DFT results

crystal & symmetry & case & functional & Bader charge of K [e] & magnetic moment of K [μB] & relaxation volume [Å³] & shortest K-C distance [Å] & shortest K-Si distance [Å] & shortest K-Ti distance [Å] \\
\hline
titanium carbosilicide & P63/mmc, No. 194 & K-for-Ti substitution, lowest-energy inequivalent site & DFT (r2SCAN) & 0.63 & 0 & 14.9 & 2.74 & 2.92 & 3.18 \\